{"formula": "GeSi3C6", "sg": "Cm", "case": "-1.2% biaxial strain in the (010) plane", "xc": "PBE+D3", "N(E) within ~0.2 eV of EF [states/eV per atom]": 0.078}
{"formula": "monoclinic TaVS5", "sg": "Pm, #6", "case": "under 6 GPa", "xc": "PBE", "N(E) within ~0.2 eV of EF [states/eV per atom]": 0.385}